1. wurtzite zinc(II) oxide, F at the O position neighboring Na at the Zn position, charge 0, Cs symmetry, local vibrational mode: the 2nd highest of 2, in a phonon gap: DFT-r2SCAN (remark: its lab check passed, but had no case like this) ω<sub>harm</sub> 290 cm⁻¹
2. calcium difluoride (CaF<sub>2</sub>) [#225], Ca-site vacancy, μ<sub>tot</sub>(q = 0) = 0 μB, μ<sub>tot</sub>(q = -1) = 1 μB: DFT-r2SCAN (remark: this method missed its lab check) (0/−) defect level above the top of the valence band 0.53 eV, (0/−) defect level below the bottom of the conduction band 7.50 eV
3. a-InGaZnO (In:Ga:Zn = 5:1:3), O atom (bonded to 4 In; 2.43 Å from the defect) at an O vacancy (charge +2; the missing O was bonded to 2 In and 2 Zn; nearest metals Zn at 2.4 Å, In at 2.6 Å, Zn at 2.6 Å, In at 2.7 Å and In at 3.3 Å): DFT-r2SCAN (remark: such values missed their lab check; a learned potential made the glass; includes a lasting rearrangement of the glass) nuclear quadrupole coupling constant C_Q of ¹⁷O -3.19 MHz, electric field gradient asymmetry parameter 0.64
4. AlH<sub>3</sub>* + CuI* → AlH<sub>3</sub>I* + Cu* on Al/Cu-terminated η2-CuAl(001) (b < c < a setting): harmonic transition-state theory on RPBE//rev-vdW-DF2 base-10 logarithm of the per-site forward rate constant in s⁻¹ at 200 °C and unit coverages 2.6, base-10 logarithm of the per-site forward rate constant in s⁻¹ at 300 °C and unit coverages 4.2, base-10 logarithm of the per-site forward rate constant in s⁻¹ at 400 °C and unit coverages 5.3, log10 of the reverse rate coefficient in s⁻¹ per surface site at 300 °C, for unit coverages of the reacting species 6.9
5. AlN:Zn,Ti (8.33 and 8.33 cat%, respectively), layered hexagonal structure with the layers fixed flat, epitaxial constraint: wurtzite-phase (0001), biaxial strain +2%, single quasirandom configuration, Al<sub>40</sub>Zn<sub>4</sub>Ti<sub>4</sub>N<sub>48</sub>: DFT-PBEsol (remark: not checked against measurements) film energy relative to the wurtzite-type film 189.3 meV per formula unit
6. amorphous In-Ga-Zn oxide (In:Ga:Zn = 2:3:1), Ga atom (with a share of the trapped electrons; neighbours O at 1.87, 1.88 and 1.97 Å; nearest metal In at 2.67 Å; 1.79 Å from the defect) at an O vacancy holding one H (charge -1; as H on metal; the missing O was bonded to 1 In and 2 Ga; nearest metals In at 1.8 Å, Ga at 1.8 Å, Ga at 2.4 Å, Zn at 2.8 Å and In at 2.9 Å): DFT-r2SCAN (remark: a learned potential made the glass; metals trap two of the electrons, and in HSE06 such forms are almost never as stable as charge +1) Δn<sub>s</sub> in the atomic sphere relative to the same atom without the defect 0.08
7. breakdown of CH<sub>2</sub>NH<sub>2</sub> already adsorbed on Al/Ru-terminated RuAl(110) into CH<sub>2</sub>* and NH<sub>2</sub>*: rev-vdW-DF2 (remark: not checked against measurements) reaction energy relative to isolated adsorbed species, without coadsorbate interactions -0.28 eV
8. Rh(EtCp)(cod) adsorbed on Rh(211) precovered with 11.2 H per nm², 1.78 nm² cell, cod: 1,5-cyclooctadiene: rev-vdW-DF2 (remark: an adsorbate's ring lies on the surface, and has nearly left its metal) shortest rhodium-rhodium bond from adsorbate to surface 2.69 angstrom, shortest adsorbate-to-substrate C–Rh bond distance 2.15 angstrom, maximum C–C bond distance in the adsorbate 1.55 angstrom, longest intra-adsorbate Rh-C bond length 2.26 angstrom
9. Al_Mo with an adjacent S vacancy in freestanding single-layer 2H-MoS<sub>2</sub>: dielectric-dependent range-separated hybrid r2SCAN (remark: a charge is only barely stable; such values missed their lab check) (−/2−) defect level above the top of the valence band 2.68 eV, (−/2−) defect level below the bottom of the conduction band 0.07 eV, absolute (-1/-2) transition level (vacuum level = 0) -3.98 eV
10. bare AlN(10-10), O atom (in C12H10Co2O6; bonded to C; 4.1 Å above the adsorbate-free surface's top heavy atom) of reacted dicobalt hexacarbonyl tert-butylacetylene (rearranged), coverage 0.59 per nm²: PBEsol ΔSCF on r2SCAN+rVV10 geometries (remark: its lab check passed, but had no case like this; other products may be lower; less sure, as electrons probably drifted into a level that the hole pulls down) BE(O 1s) relative to E<sub>vac</sub> of the surface prior to adsorption (single-line experimental calibration) 538.80 eV
11. a-InGaZnO (In:Ga:Zn = 1:3:6), O atom (bonded to 4 Zn; 3.53 Å from the defect) at interstitial H (charge -1; as a hydroxyl; nearest metals Zn at 2.5 Å, Zn at 2.6 Å, In at 2.7 Å, In at 2.8 Å and In at 3.1 Å): HSE06 on r2SCAN geometries (remark: such values missed their lab check; a learned potential made the glass; metals trap two of the electrons, and in HSE06 such forms are almost never as stable as charge +1) nuclear quadrupole coupling constant C_Q of ¹⁷O -3.29 MHz
12. ring-opening step cyclo[CCCHCHCHCH]* → CCHCHCHCHC* on the Si-terminated Mo<sub>5</sub>Si<sub>3</sub>(110) surface: rev-vdW-DF2 (remark: not checked against measurements) reaction energy relative to isolated adsorbed species, without coadsorbate interactions 0.61 eV
13. aqueous [WO(C2HO4)(C2O4)2(H2O)]⁻, pentagonal bipyramidal, singlet, ligand bound by 5 carboxyl O, protonated at carboxyl O; ligand, in any protonation state: oxalate: ωB97M-V/SMD//B3LYP-D4 with no outer waters ε<sub>HOMO</sub> -10.422 eV, ε<sub>LUMO</sub> (orbital may be diffuse) -0.679 eV, solvation energy ΔE<sub>solv</sub> in implicit solvent -260.5 kJ/mol, dipole moment (origin at the center of mass) 11.03 D
14. hydroxylated m-ZrO<sub>2</sub>(-111) slab carrying 4.5 bridging OH groups per square nanometre, reaction O-H* + Si2Cl6 → O-Si(SiCl3)Cl2* + HCl (first ligand exchange; SiCl3 = trichlorosilyl), 1.33 nm² supercell: r2SCAN+rVV10 (remark: this method missed its lab check on barriers; a higher saddle may lie on the way; the saddle covers only part of the step) E<sub>act</sub> (adsorbed reactants → TS) 1.00 eV, energy of the transition state with respect to the infinitely separated reactants -1.51 eV, maximum rise in energy from any state to a later one on the full reaction and desorption profile 1.57 eV
15. bare tetragonal SrTiO3(001), SrO-ended, ordered monolayer of the carboxylic acid C7H6O2 (R-COOH → RCOO* + H*, R = phenyl, H* on a surface anion), packing density 2.2 molecules/nm², 2 per supercell: BEEF-vdW on rev-vdW-DF2 geometries (remark: this kind of calculation missed its lab check; such changes were mostly too negative) work function change upon coating (vacuum level shift, no band bending) 1.77 eV
16. SnO<sub>2</sub> (amorphous), one H2 molecule, lowest-energy interstitial site of one cell, centre 2.32 Å from the nearest pristine host atom, shortest contact with the host H···O 2.01 Å: r2SCAN on r2SCAN+rVV10 geometries (remark: not checked against measurements; a learned potential made the glass; for the intact gas, which may also react with the glass) incorporation energy relative to the isolated gas species (negative if bound) 0.38 eV
17. CaMgSi<sub>2</sub>O<sub>6</sub> (amorphous), one triplet O2 molecule, at one cell's bottleneck, in a ring of 2 Ca, 1 Mg, 3 Si and 6 O atoms, centred 1.74 Å from the nearest atom of the undisturbed glass, closest contact O to O 2.30 Å: PBE0-D3(BJ) on r2SCAN+rVV10 geometries (remark: not checked against measurements; a learned potential made the glass; bonds of the glass change; the search can miss sites where the gas takes an electron or reacts; a lower path may be missing) permeation energy barrier ΔE<sub>perm</sub> (top of the easiest pathway through the glass, with the free gas as zero) 3.14 eV, overall diffusion barrier along the optimal minimum-energy path (MEP) through the glass, referenced to the lowest-energy site 2.39 eV
18. molybdenum-doped c-SrTiO<sub>3</sub> (Pm-3m) (Mo on 12.5% of Ti sites, 2.1×10²¹ Mo atoms per cm³), periodically repeated neutral dopants, lattice constants fixed at the undoped r2SCAN values, no SOC: HSE06 on r2SCAN geometries (remark: not checked against measurements; its carriers are neither clearly free nor bound) first moment of the minority-spin Mo d-derived conduction-band level, measured from the VBM 5.95 eV, bottom of the minority-spin Mo d level in the conduction band above the valence band edge 5.91 eV, minority-spin Mo d CB-resonance top, E − E<sub>VBM</sub> 5.99 eV, occupation of the minority-spin Mo d state in the CB 0.0 %, on-site Mo contribution to the minority-channel Mo d state in the conduction band 29 %
19. amorphous Ga-Zn-O with Ga:Zn = 1:1, Ga atom (bonded to 5 O; 3.33 Å from the defect) at an O vacancy (charge 0; the missing O was bonded to 2 Ga and 1 Zn; nearest metals Ga at 1.4 Å, Zn at 1.8 Å, Ga at 2.0 Å, Zn at 3.1 Å and Zn at 3.2 Å): HSE06 on r2SCAN geometries (remark: such values missed their lab check; a learned potential made the glass) ⁷¹Ga quadrupolar coupling constant C_Q -22.7 MHz
20. gaseous SiI(OMe)3, name: iodotrimethoxysilane: binary-encounter-Bethe (BEB) theory on G0W0 levels//ωB97X-D3(BJ) (remark: not checked against measurements) total ionization cross section at an incident electron energy of 10 eV 0.0670 Å², total ionization cross section at an incident electron energy of 12 eV 1.03 Å², total ionization cross section at an incident electron energy of 15 eV 3.45 Å², total ionization cross section at an incident electron energy of 20 eV 8.09 Å², total ionization cross section at an incident electron energy of 30 eV 15.0 Å², total ionization cross section at an incident electron energy of 50 eV 20.6 Å²
21. near-interface O vacancy in Si<sub>2</sub>N<sub>2</sub>O/Si(001), depth 1.8 Å in a-Si<sub>2</sub>N<sub>2</sub>O from interface 2, site with 2 Si bonds, Fermi level at the Si valence-band maximum, referenced to O<sub>2</sub> molecules: DFT-r2SCAN (remark: one site in one model; the defect moves or rebonds away from this site; its rebonding leaves an atom further out short of a bond; not checked against measurements) E<sub>form</sub>(q = +1) 4.59 eV
22. gaseous Ti(OMe)4(NHMe2), name: (dimethylamine)tetramethoxotitanium: G0W0@ωB97X-D3(BJ)//ωB97X-D3(BJ) (remark: not checked against measurements) vertical ionization energy from occupied level 13 (counted from the HOMO, degenerate levels as one) 14.7 eV, vertical ionization energy from occupied level 14 (counted from the HOMO, degenerate levels as one) 15.0 eV, vertical ionization energy from occupied level 15 (counted from the HOMO, degenerate levels as one) 15.3 eV, vertical ionization energy from occupied level 16 (counted from the HOMO, degenerate levels as one) 15.6 eV, vertical ionization energy from occupied level 17 (counted from the HOMO, degenerate levels as one) 16.1 eV, vertical ionization energy from occupied level 18 (counted from the HOMO, degenerate levels as one) 17.2 eV
23. beta-gallia [#12], Al at the Ga position neighboring Zn at the Ga position, charge 0, spin 1/2, on the Ga site with 4 O at a mean 1.84 Å and the Ga site with 6 O at a mean 2.00 Å, about C1 symmetry, nucleus: Al with 6 O at 1.87 to 1.99 Å, part of the defect, 1.96 Å from the atom with the most spin: DFT-HSE06 e²qQ/h of ²⁷Al 2.73 MHz, asymmetry parameter η 0.75, local spin population from Voronoi analysis -0.006 electrons, s-projected spin magnetization within the atom's PAW sphere -0.002 electrons, net p-electron spin within the atom's projector augmented-wave sphere -0.003 electrons, d contribution to the site's PAW-sphere spin magnetisation -0.001 electrons
24. reaction 2 NiCp2(g) + 13/4 [AlH(CH3)2]2(g) → Ni2Al3(s) + 7/2 Al(CH3)3(g) + 4 CpH(g) + 5/2 CH4(g): ωB97M-V with measured sublimation enthalpies and rev-vdW-DF2's formation energy of the solid (remark: this method missed its lab check) Δ<sub>r</sub>H(298 K) -3.98 eV